Formula; Space group; Theory; Result
KCaCoCl5; C2/c, No. 15; r²SCAN+U+rVV10; distance to the next valence band of its spin 0.00 eV
LiNpBr5; C2/c, No. 15; r²SCAN+rVV10; distance to the next valence band of its spin 0.01 eV
Rb3Mn2Cl2F5; I4/mmm, No. 139; r²SCAN+U; distance to the next valence band of its spin 0.00 eV
GdGePO; R-3m, No. 166; r²SCAN+rVV10; distance to the next valence band of its spin 1.43 eV
Cs2NaCmF6; Fm-3m, No. 225; DFT (r2SCAN); "distance to the next valence band of its spin 0.00 eV; distance to the valence top of the other spin 2.62 eV"
K2LiPuCl6; P2_1/c, No. 14; r²SCAN+rVV10; "distance to the next valence band of its spin 0.00 eV; distance to the valence top of the other spin 2.60 eV"
Sr3Fe2Ge3O12; Ia-3d, No. 230; r²SCAN+U; distance to the next valence band of its spin 0.00 eV
Na2ThPuN4; P2/m; DFT (r2SCAN); distance to the next valence band of its spin 0.31 eV
MnSiPO; Pmc21; DFT (r2SCAN); distance to the next valence band of its spin 0.51 eV
dicobalt trisulfate; Pbcn, No. 60; r²SCAN+U; distance to the next valence band of its spin 0.00 eV
RbBe2UCl8; R-3; r²SCAN+U; "distance to the next valence band of its spin 0.00 eV; distance to the valence top of the other spin 1.86 eV"
CuCrO4; C2/c; DFT (r2SCAN); distance to the next valence band of its spin 0.21 eV
Na4PaF10; P4/m, No. 83; DFT (r2SCAN); distance to the next valence band of its spin 0.00 eV
PbFePuO6; P-31c, No. 163; r²SCAN+U; distance to the next valence band of its spin 0.00 eV
SrLaMnSbO6; Pc, No. 7; r²SCAN+U; distance to the next valence band of its spin 0.00 eV
CrWO3; P21/c; r²SCAN+U; distance to the next valence band of its spin 0.00 eV
TlFePuO6; P-31c, No. 163; DFT (r2SCAN); distance to the next valence band of its spin 0.52 eV
Gd3NCl6; P-1, No. 2; DFT (r2SCAN); distance to the next valence band of its spin 0.00 eV
calcium ruthenium trioxide; R-3, No. 148; DFT (r2SCAN); distance to the next valence band of its spin 0.69 eV
MnAlPaO5; C2/c; r²SCAN+U; distance to the next valence band of its spin 0.28 eV
Fr2ReI6; Fm-3m; r²SCAN+rVV10; distance to the next valence band of its spin 0.00 eV
CuZn11Mo12O48; P1, No. 1; DFT (r2SCAN); "distance to the next valence band of its spin 0.35 eV; distance to the valence top of the other spin 0.17 eV"
SrCo(CO3)2; P-1, No. 2; r²SCAN+U; distance to the next valence band of its spin 0.17 eV
Li2CrVS4; C2/m, No. 12; DFT (r2SCAN); distance to the next valence band of its spin 0.01 eV
TiVBr6; P-31m; r²SCAN+U+rVV10; distance to the next valence band of its spin 0.00 eV
Sr2CuCrO3S; P4/nmm; DFT (r2SCAN); distance to the next valence band of its spin 0.00 eV
Mn2O3; R-3; r²SCAN+U; distance to the next valence band of its spin 0.04 eV
Pu2Cl2F3; C2/m, No. 12; DFT (r2SCAN); distance to the next valence band of its spin 0.00 eV
Cu2FeOCl2; Cmc2_1, No. 36; r²SCAN+U; distance to the next valence band of its spin 0.09 eV
TlCrWO6; P312; r²SCAN+U; distance to the next valence band of its spin 0.03 eV
Sr3O2(PO4); Cmc2_1, No. 36; DFT (r2SCAN); distance to the next valence band of its spin 0.01 eV
PdPtBr6; P-31m, No. 162; r²SCAN+rVV10; distance to the next valence band of its spin 0.00 eV